Calculated properties

gas-phase dissociation MeC≡CMe → CH3CCCH2 + H, parent molecule: 2-butyne by r2SCAN-D4//ωB97X-D3(BJ) (remark: not checked against measurements) => D_0 3.51 eV
the gas-phase dissociation Ru(allyl) → Ru + allyl by ωB97M-V//ωB97X-D3(BJ) (remark: not checked against measurements; an atom's spin-orbit lowering may be too small) => D_0 2.78 eV